Simulation summary

With DD-r2SCAN, we obtain for the Pt_Si–Na_i center in Si (in its lowest form at each charge) (remark: the spin is unsure) a transition level ε(0/1+) measured from the VBM of 0.51 eV, a shift per unit pressure of the (+1/0) defect level measured from the valence band edge, ET − EV of 0 meV/GPa and a pressure coefficient of the depth of the (+1/0) charge transition level below the conduction band edge of -17 meV/GPa.

Calculations on Sn on Ga's site next to a vacancy of Zn in InGaZnO4 in P2/m (with its cations ordered, net spin 1 μB at charge +2 and 0 μB at charge +1) with DD-r2SCAN (remark: one charge is never the lowest (negative U)) yield a transition level ε(1+/2+) measured from the VBM of 1.61 eV and a transition level ε(1+/2+) measured down from the CBM of 2.47 eV.

With DD-RSH-CAM, we obtain for Bi_Zn in ZnSe (remark: spin-orbit coupling matters here, and is left out; a lower state may be missing) a transition level ε(0/1+) measured from the VBM of 2.35 eV, a transition level ε(0/1+) measured down from the CBM of 0.73 eV, a transition level ε(1-/0) measured from the VBM of 2.90 eV and a transition level ε(1-/0) measured down from the CBM of 0.18 eV.

Calculations on Te_O in ZnO (net spin 0 μB at charge +2 and 1 μB at charge +1) with r2SCAN (remark: one charge would lose its carrier to a band; this method missed its lab check) yield a transition level ε(1+/2+) measured from the VBM of -0.28 eV and a transition level ε(1+/2+) measured down from the CBM of 1.54 eV.

Calculations on Be on La's site in hexagonal La2O3 in P-3m1 with G0W0 from r2SCAN + r2SCAN relaxation energies (remark: r2SCAN misplaces the host's 4f levels; the host's gap may be too narrow; the carriers probably lie mostly on the host's atoms; a doubtful quasiparticle; not converged with the cell's size; not checked against measurements) yield a transition level ε(1+/2+) measured from the VBM of 0.39 eV.

With r2SCAN, we obtain for Ta_Ga in GaP (net spin 0 μB at charge +2 and 1 μB at charge +1) (remark: this method missed its lab check) a transition level ε(1+/2+) measured from the VBM of 0.14 eV and a transition level ε(1+/2+) measured down from the CBM of 1.71 eV.

Calculations on Gd_Mg in normal spinel MgAl2O4 with r2SCAN with HSE06 band edges + a polaron self-interaction correction (remark: the host's gap may be too narrow; this method missed its lab check; 4f levels left out) yield a transition level ε(0/1+) measured from the VBM of 6.83 eV and a transition level ε(0/1+) measured down from the CBM of 0.36 eV.

With r2SCAN with HSE06 band edges, we obtain for Nb_Ge in Ge (remark: an unsure finite-size correction; spin-orbit coupling matters here, and is left out; less sure for a partly filled d or f shell; this method missed its lab check) a transition level ε(1-/0) measured from the VBM of 0.15 eV and a transition level ε(1-/0) measured down from the CBM of 0.60 eV.

With r2SCAN with HSE06 band edges, we obtain for Bi_B in Al7BN8 in Cm (an ordered alloy) (remark: spin-orbit coupling matters here, and is left out; the host's gap may be too narrow) a transition level ε(1+/2+) measured from the VBM of 1.38 eV, a transition level ε(1+/2+) measured down from the CBM of 3.70 eV, a transition level ε(0/1+) measured from the VBM of 2.00 eV, a transition level ε(0/1+) measured down from the CBM of 3.09 eV, a transition level ε(2-/0) measured from the VBM of 4.33 eV and a transition level ε(2-/0) measured down from the CBM of 0.76 eV.

With HSEsol, we obtain for the Ga_Ge–Ga_Ge center in tetragonal GeO2 (in its lowest form at each charge) (remark: not checked against measurements) a transition level ε(1-/0) measured from the VBM of 0.19 eV, a shift per unit pressure of the (0/-1) defect level measured from the valence band edge, ET − EV of -4 meV/GPa and a pressure coefficient of the depth of the (0/-1) charge transition level below the conduction band edge of 56 meV/GPa.

Calculations on the Ca_Ga–P_N center in GaN (net spin 1 μB at charge +2 and 0 μB at charge +1, in a metastable form at charge +2) with HISS (remark: it has rearranged away from the named sites; one charge is never the lowest (negative U); this method missed its lab check) yield a transition level ε(1+/2+) measured from the VBM of 0.32 eV and a transition level ε(1+/2+) measured down from the CBM of 3.74 eV.

With HISS, we obtain for Fe_Mg in MgO (net spin 4 μB at charge 0 and 3 μB at charge -1) (remark: this method missed its lab check) a transition level ε(1-/0) measured from the VBM of 6.68 eV and a transition level ε(1-/0) measured down from the CBM of 1.13 eV.

With r2SCAN, we obtain for the Sn_Ge–V_Si center in zinc-blende SiGe (an ordered alloy, in its lowest form at each charge) (remark: not checked against measurements) a transition level ε(2-/1-) measured from the VBM of 0.50 eV, a shift per unit pressure of the (-1/-2) defect level measured from the valence band edge, ET − EV of -2 meV/GPa and a pressure coefficient of the depth of the (-1/-2) charge transition level below the conduction band edge of -15 meV/GPa.

Calculations on an adatom of Pd on free-standing monolayer GaS with dielectric-dependent range-separated hybrid r2SCAN (remark: such values missed their lab check) yield a transition level ε(0/1+) measured from the VBM of 1.10 eV, a transition level ε(0/1+) measured down from the CBM of 3.19 eV and an ε(+1/0) vs. vacuum of -6.24 eV.

Calculations on As_O in alpha-Al2O3 in R-3c (net spin 1 μB at charge +4 and 0 μB at charge +3) with HISS (remark: it has rearranged away from the named sites; an unsure charge correction; this method missed its lab check) yield a transition level ε(3+/4+) measured from the VBM of 3.64 eV and a transition level ε(3+/4+) measured down from the CBM of 5.80 eV.

With HSE06, we obtain for Ru_i in orthorhombic Sb2Se3 in Pnma (remark: a lower state may be missing; less sure for a partly filled d or f shell; this method missed its lab check) a transition level ε(2+/3+) measured from the VBM of 0.34 eV, a transition level ε(2+/3+) measured down from the CBM of 1.10 eV, a transition level ε(2-/2+) measured from the VBM of 1.05 eV and a transition level ε(2-/2+) measured down from the CBM of 0.39 eV.

With HSE06, we obtain for the S_C–H_i center in diamond (C) (in its lowest form at each charge) a transition level ε(0/1+) measured from the VBM of 4.05 eV, a shift per unit pressure of the (+1/0) defect level measured from the valence band edge, ET − EV of 3 meV/GPa and a pressure coefficient of the depth of the (+1/0) charge transition level below the conduction band edge of 2 meV/GPa.

Calculations on Cr_i in InAl3As4 in P-43m (an ordered alloy) with DD-RSH-CAM (remark: a lower state may be missing; a less sure level; less sure for a partly filled d or f shell; a charge may not be stable; this method missed its lab check) yield a transition level ε(1+/2+) measured from the VBM of 0.20 eV and a transition level ε(1+/2+) measured down from the CBM of 2.06 eV.

Calculations on the Y_Zr–V_O center in HfZrO4 in Pc (on the O site with 1 Hf + 2 Zr neighbours at a mean 2.11 Å, net spin 1 μB at charge +2 and 0 μB at charge +1) with r2SCAN (remark: one charge would lose its carrier to a band; the host itself traps this carrier about as well; this method missed its lab check) yield a transition level ε(1+/2+) measured from the VBM of -0.15 eV and a transition level ε(1+/2+) measured down from the CBM of 4.61 eV.

Calculations on Si-for-S substitution in a freestanding 1T-phase PtS2 monolayer with rev-vdW-DF2 (remark: the same atoms are lower as another defect; such values missed their lab check) yield a transition level ε(0/1+) measured from the VBM of -0.13 eV, a transition level ε(0/1+) measured down from the CBM of 1.89 eV, an ε(+1/0) vs. vacuum of -6.70 eV, a transition level ε(1-/0) measured from the VBM of 1.58 eV, a transition level ε(1-/0) measured down from the CBM of 0.18 eV and an ε(0/-1) vs. vacuum of -4.98 eV.

Calculations on a vacancy of C in 3C-SiC in F-43m (net spin 0 μB at charge +2 and 1 μB at charge +1) with r2SCAN (remark: this method missed its lab check) yield a transition level ε(1+/2+) measured from the VBM of 1.31 eV and a transition level ε(1+/2+) measured down from the CBM of 0.41 eV.

With dielectric-dependent range-separated hybrid r2SCAN, we obtain for Al adatom (on Se face) on free-standing Janus 2H-MoSSe monolayer (remark: such values missed their lab check) a transition level ε(0/1+) measured from the VBM of 1.78 eV, a transition level ε(0/1+) measured down from the CBM of 0.81 eV and an ε(+1/0) vs. vacuum of -4.55 eV.

With r2SCAN with HSE06 band edges, we obtain for interstitial F in ferroelectric LiNbO3 in R3c (remark: a lower state may be missing; the guest may have taken a host atom's site; the carriers may be the host's own; a charge may not be stable; the host's gap is unsure; the carriers probably lie mostly on the host's atoms) a transition level ε(3+/4+) measured from the VBM of 0.84 eV and a transition level ε(3+/4+) measured down from the CBM of 4.19 eV.

With HSE06, we obtain for Re_Cd in Mg3CdTe4 in P-43m (an ordered alloy) (remark: spin-orbit coupling matters here, and is left out; less sure for a partly filled d or f shell; the host's gap may be too narrow) a transition level ε(1+/2+) measured from the VBM of 0.36 eV, a transition level ε(1+/2+) measured down from the CBM of 2.39 eV, a transition level ε(0/1+) measured from the VBM of 0.90 eV and a transition level ε(0/1+) measured down from the CBM of 1.85 eV.